Computed values

* intermetallic Rh6CuGa5 [Cmmm]: r2SCAN meta-GGA density 10.68 g/cm³, energy above competing phases -14 meV/atom, cohesive energy 4.90 eV/atom, states at Fermi level 0.24 per eV per atom
* alpha-LiAlO2: AFQMC on cohesion (with the RPA's size correction) cohesive energy by AFQMC 5.70 eV per atom, share of the cohesive energy that comes from correlation 30 %
* benitoite-type BaSi4O9: derived from diffusion Monte Carlo on cohesion (with LDA's fixed nodes) and from the RPA on formation and cohesion (on r2SCAN's orbitals) shortfall of the RPA's cohesive energy 0.23 eV per atom
* calcium yttrium oxide CaY2O4 [Fd-3m]: r2SCAN meta-GGA density 4.23 g/cm³, energy above competing phases 56 meV/atom, cohesive energy 6.72 eV/atom